Simulation summary

r²SCAN gives Co3Sn5Ge [C2/m] a magnetic moment of 0.21 μB/atom.
r²SCAN predicts that La2AuGe [Fm-3m] has a magnetic moment of 0.22 μB/atom.
r²SCAN gives Sc6Co2Ni [Immm] a magnetic moment of 0.00 μB/atom.
r²SCAN predicts that TlPdRhF6 [P312] has a magnetic moment of 0.00 μB/atom.
r²SCAN predicts that ZrNb2Ru3 [Cmmm] has a magnetic moment of 0.14 μB/atom.
r²SCAN predicts that Na2Cu(OH)4 [Pna21] has a magnetic moment of 0.09 μB/atom.
r²SCAN gives Mn3CoRu2As3 [Amm2] a magnetic moment of 1.28 μB/atom.
r²SCAN predicts that Sc7C2Cl10 [C2/m] has a magnetic moment of 0.00 μB/atom.
r²SCAN predicts that LaMn10Si2 [C2] has a magnetic moment of 0.00 μB/atom.
r²SCAN predicts that NbRh3Al2 [P4/mmm] has a magnetic moment of 0.00 μB/atom.
r²SCAN gives CoIrAl2 [P4/mmm] a magnetic moment of 0.00 μB/atom.
r²SCAN gives Bi2CdNpO8 [Cmmm] a magnetic moment of 0.09 μB/atom.
r2SCAN+U predicts that Cd2UF8 [I-42m] has a magnetic moment of 0.18 μB/atom.
r²SCAN predicts that Mg2VPd9 [P4/mmm] has a magnetic moment of 0.00 μB/atom.
r2SCAN+U predicts that Zn(VO)2(PO4)2 [Fdd2] has a magnetic moment of 0.13 μB/atom.
r2SCAN+U predicts that MgFeNpO6 [P-31c] has a magnetic moment of 0.00 μB/atom.
r2SCAN+rVV10 gives Y3GaS [P21/m] a magnetic moment of 0.00 μB/atom.
r²SCAN gives MnNi2AgN [P4/mmm] a magnetic moment of 0.00 μB/atom.
r²SCAN predicts that Ca2Y [P-3m1] has a magnetic moment of 0.00 μB/atom.
r²SCAN gives FeNiRh6 [P4/mmm] a magnetic moment of 0.87 μB/atom.
r²SCAN predicts that Y2FeIr3 [R-3m] has a magnetic moment of 0.00 μB/atom.
r²SCAN predicts that Sc5Co2Ge [I4/mcm] has a magnetic moment of 0.00 μB/atom.
r2SCAN+U gives CsK2NpCl6 [P21/c] a magnetic moment of 0.40 μB/atom.
r2SCAN+U+rVV10 predicts that Fr2MnBr6 [Fm-3m] has a magnetic moment of 0.00 μB/atom.